GaN, lanthanum-for-gallium substitution (La_Ga), q = +1, S = 1/2, no electron-phonon scattering, orientational average / PBEsol (partly with r2SCAN force constants) + T-matrix and Boltzmann transport (remark: the same calculation in r2SCAN missed its lab check on dopants that give free carriers; the defect's scattering is probably a little low; leaves out scattering by the defect's spin or reorientation; rough, as it's largely extrapolated to long waves; rough, as its electronic state depends on the k-points; sensitive to a small gap between the defect's levels) / phonon thermal conductivity at 300 K and a defect density of 1 × 10²¹ cm⁻³ 19.3 W m-1 K-1
zincblende GeSi, gold-for-silicon substitution (Au_Si), ordered model, q = +1, n_def = 1×10²⁰ cm⁻³, without phonon-carrier scattering / r2SCAN + T-matrix and Boltzmann transport (remark: this method missed its lab check on dopants that give free carriers; rough, as its electronic state depends on the k-points; the real, disordered material conducts heat much less well; sensitive to a small gap between the defect's levels) / lattice thermal conductivity κ_L at 300 K for a boundary mean free path of 20 nm 6.47 W m-1 K-1 / lattice thermal conductivity κ_L at 300 K for a boundary mean free path of 100 nm 10.8 W m-1 K-1 / lattice thermal conductivity κ_L at 300 K for a boundary mean free path of 1000 nm 13.9 W m-1 K-1
β-SiC, copper-for-carbon substitution (Cu_C), neutral defect with 3 unpaired electrons, concentration 1 × 10²⁰ cm⁻³ / r2SCAN + T-matrix and Boltzmann transport (remark: this method missed its lab check; leaves out scattering by the defect's spin or reorientation; may not be converged in the phonon mesh) / lattice thermal conductivity κ_L at 300 K for a boundary mean free path of 20 nm 28.9 W m-1 K-1 / lattice thermal conductivity κ_L at 300 K for a boundary mean free path of 100 nm 61.6 W m-1 K-1 / lattice thermal conductivity κ_L at 300 K for a boundary mean free path of 1000 nm 99.7 W m-1 K-1
β-Si3N4 in P63/m, Ga on Si's site, neutral, 1 unpaired electron, 1e20 defects/cm³, averaged over directions / r2SCAN + T-matrix and Boltzmann transport (remark: this method missed its lab check; leaves out scattering by the defect's spin or reorientation; may not be converged in the phonon mesh; this method makes the pure crystal's conductivity far too high; sensitive to a small gap between the defect's levels) / lattice thermal conductivity κ_L at 300 K for a boundary mean free path of 20 nm 16.6 W m-1 K-1 / lattice thermal conductivity κ_L at 300 K for a boundary mean free path of 100 nm 29.8 W m-1 K-1 / lattice thermal conductivity κ_L at 300 K for a boundary mean free path of 1000 nm 49.7 W m-1 K-1
wurtzite AlN in P63mc, Ta on Al's site, charge +1, 1 unpaired electron, no free-carrier scattering, 1e20 defects/cm³, averaged over directions / HSE06 (partly with r2SCAN force constants) + T-matrix and Boltzmann transport (remark: the same calculation in r2SCAN missed its lab check on dopants that give free carriers; leaves out scattering by the defect's spin or reorientation; from a small supercell, whose images affect the defect strongly; the force constants are rough) / phonon thermal conductivity at 300 K with the defect's mass mismatch but unchanged force constants 122 W m-1 K-1
zincblende BP, hydrogen-for-phosphorus substitution (H_P), defect charge +2, H in a relaxed off-site position, scattering by free carriers excluded, 1e20 defects per cm³ / PBEsol (partly with r2SCAN force constants) + T-matrix and Boltzmann transport (remark: the same calculation in r2SCAN missed its lab check on dopants that give free carriers; from a small supercell, whose images affect the defect strongly) / lattice thermal conductivity κ_L at 300 K for a boundary mean free path of 20 nm 21.7 W m-1 K-1 / lattice thermal conductivity κ_L at 300 K for a boundary mean free path of 100 nm 41.1 W m-1 K-1 / lattice thermal conductivity κ_L at 300 K for a boundary mean free path of 1000 nm 68.3 W m-1 K-1
Ge, nickel substitutional (Ni_Ge), charge state q = 0 / r2SCAN + T-matrix and Boltzmann transport (remark: this method missed its lab check; rough, as its electronic state depends on the k-points) / lattice thermal conductivity at 300 K for a defect concentration of 1 × 10¹⁷ cm⁻³ 59.0 W m-1 K-1 / lattice component of the thermal conductivity at 300 K with 1 × 10¹⁸ defects per cm³ 53.7 W m-1 K-1 / lattice thermal conductivity κ_l (300 K, 1e19 defects/cm³) 41.1 W m-1 K-1 / lattice thermal conductivity at 300 K for a defect concentration of 1 × 10²⁰ cm⁻³ 20.5 W m-1 K-1 / phonon thermal conductivity at 300 K and a defect density of 1 × 10²¹ cm⁻³ 5.75 W m-1 K-1
InAs, hydrogen-for-arsenic substitution (H_As), uncharged, H shifted off its lattice site, akin to an interstitial next to a vacancy, 1E20 defects per cm³ / HSE06 (partly with r2SCAN force constants) + T-matrix and Boltzmann transport (remark: the same calculation in r2SCAN missed its lab check; from a small supercell, whose images affect the defect strongly) / phonon thermal conductivity at 300 K with the defect's mass mismatch but unchanged force constants 23.6 W m-1 K-1 / κ_lat at 300 K with the defect modeled as a pure force-constant perturbation 9.75 W m-1 K-1
c-In2O3, phosphorus-for-oxygen substitution (P_O), charge state +3, off-site P (interstitial–vacancy-like), free-carrier scattering neglected, defect concentration 1×10²⁰ cm⁻³ / PBEsol (partly with r2SCAN force constants) + T-matrix and Boltzmann transport (remark: the same calculation in r2SCAN missed its lab check on dopants that give free carriers; the defect's scattering is probably a little low) / lattice thermal conductivity κ_L at 300 K for a boundary mean free path of 20 nm 2.55 W m-1 K-1 / lattice thermal conductivity κ_L at 300 K for a boundary mean free path of 100 nm 3.38 W m-1 K-1 / lattice thermal conductivity κ_L at 300 K for a boundary mean free path of 1000 nm 4.86 W m-1 K-1
InN, arsenic-for-nitrogen substitution (As_N), uncharged defects at 1E20/cm3, mean over crystal directions / PBEsol (partly with r2SCAN force constants) + T-matrix and Boltzmann transport (remark: the same calculation in r2SCAN missed its lab check; the host's gap nearly or wholly closes in this functional) / lattice thermal conductivity κ_L at 300 K for a boundary mean free path of 20 nm 9.28 W m-1 K-1 / lattice thermal conductivity κ_L at 300 K for a boundary mean free path of 100 nm 19.8 W m-1 K-1 / lattice thermal conductivity κ_L at 300 K for a boundary mean free path of 1000 nm 35.5 W m-1 K-1
rutile GeO2, interstitial boron atom (B_i), +3 charge state, excluding phonon scattering by free carriers, isotropic average / HSE06 (partly with r2SCAN force constants) + T-matrix and Boltzmann transport (remark: the same calculation in r2SCAN missed its lab check on dopants that give free carriers; the defect's scattering is probably a little low) / lattice thermal conductivity at 300 K for a defect concentration of 1 × 10¹⁷ cm⁻³ 52.4 W m-1 K-1 / lattice component of the thermal conductivity at 300 K with 1 × 10¹⁸ defects per cm³ 52.2 W m-1 K-1 / lattice thermal conductivity κ_l (300 K, 1e19 defects/cm³) 50.0 W m-1 K-1 / lattice thermal conductivity at 300 K for a defect concentration of 1 × 10²⁰ cm⁻³ 37.6 W m-1 K-1 / phonon thermal conductivity at 300 K and a defect density of 1 × 10²¹ cm⁻³ 17.1 W m-1 K-1
β-Ga2O3, beryllium-for-gallium substitution (Be_Ga), tetrahedral Ga position, defect charge +1, defect conc. 1E20/cm³, carrier–phonon scattering omitted, directional avg. / r2SCAN + T-matrix and Boltzmann transport (remark: this method missed its lab check on dopants that give free carriers; the defect's scattering is probably a little low) / lattice thermal conductivity κ_L at 300 K for a boundary mean free path of 20 nm 5.05 W m-1 K-1 / lattice thermal conductivity κ_L at 300 K for a boundary mean free path of 100 nm 7.66 W m-1 K-1 / lattice thermal conductivity κ_L at 300 K for a boundary mean free path of 1000 nm 11.3 W m-1 K-1